Relaxed structures from a DFT study of a free-standing 2.95 nm thick (110) film of TiAl (P4/mmm); indices of the four-atom cell, 21 atomic layers, both faces Al-terminated

They can include metastable forms, forms that only their symmetry keeps from distorting, and reference structures, such as a clean host or a free molecule. Many lattices were held, and may come from another functional.

A film (11 Al and 10 Ti atoms), relaxed in PBEsol:
21
Lattice="2.8119 0 0 0 4.0631 0 0 0 43.1" pbc="T T F"
Al 0 0 7.679
Ti 1.406 2.032 8.978
Al 0 0 10.388
Ti 1.406 2.032 11.8
Al 0 0 13.183
Ti 1.406 2.032 14.569
Al 0 0 15.965
Ti 1.406 2.032 17.356
Al 0 0 18.755
Ti 1.406 2.032 20.153
Al 0 0 21.55
Ti 1.406 2.032 22.947
Al 0 0 24.345
Ti 1.406 2.032 25.744
Al 0 0 27.135
Ti 1.406 2.032 28.531
Al 0 0 29.917
Ti 1.406 2.032 31.3
Al 0 0 32.712
Ti 1.406 2.032 34.122
Al 0 0 35.421

A film (11 Al and 10 Ti atoms), relaxed in r2SCAN:
21
Lattice="2.8119 0 0 0 4.0631 0 0 0 43.1" pbc="T T F"
Al 0 0 7.591
Ti 1.406 2.032 8.883
Al 0 0 10.308
Ti 1.406 2.032 11.733
Al 0 0 13.127
Ti 1.406 2.032 14.523
Al 0 0 15.93
Ti 1.406 2.032 17.334
Al 0 0 18.74
Ti 1.406 2.032 20.144
Al 0 0 21.55
Ti 1.406 2.032 22.956
Al 0 0 24.36
Ti 1.406 2.032 25.766
Al 0 0 27.17
Ti 1.406 2.032 28.577
Al 0 0 29.973
Ti 1.406 2.032 31.367
Al 0 0 32.792
Ti 1.406 2.032 34.217
Al 0 0 35.509

A film (11 Al and 10 Ti atoms, net moment 1.4 μB), relaxed in r2SCAN:
21
Lattice="2.8119 0 0 0 4.0631 0 0 0 43.1" pbc="T T F"
Al 0 0 7.593
Ti 1.406 2.032 8.887
Al 0 0 10.305
Ti 1.406 2.032 11.727
Al 0 0 13.129
Ti 1.406 2.032 14.523
Al 0 0 15.929
Ti 1.406 2.032 17.332
Al 0 0 18.741
Ti 1.406 2.032 20.148
Al 0 0 21.55
Ti 1.406 2.032 22.952
Al 0 0 24.359
Ti 1.406 2.032 25.768
Al 0 0 27.171
Ti 1.406 2.032 28.577
Al 0 0 29.971
Ti 1.406 2.032 31.373
Al 0 0 32.795
Ti 1.406 2.032 34.213
Al 0 0 35.507
